| Compound | Symmetry | System | Functional | Remark | Energy of substitution [eV] |
|---|---|---|---|---|---|
| RhCo5Al6 | P4/mmm | Sn substituting for Al (site 1 of 3), 1 in 24 | LDA | doubtful: it includes the strain energy of another functional's geometry | 2.03 |
| thortveitite-type Sc2Ge2O7 | C2/m | B substituting for Ge, 1 in 6 | HSE06 | - | 1.11 |